DFT results

[TASK] O vacancy with added S near the amorphous HfO2/amorphous InGa3Zn2O8 interface, 0.2 angstroms inside the HfO2 (amorphous) from interface 1 (remark: one site in one model; a metastable level in HSE06; the glass itself may hold the carrier; the passivant doesn't stay bonded at the defect; includes a wider rearrangement of the stack; an unsure charge correction; the same calculation in HSE06 missed its lab check): transition level above valence band of amorphous InGa3Zn2O8 (+6/+5) = 2.05 eV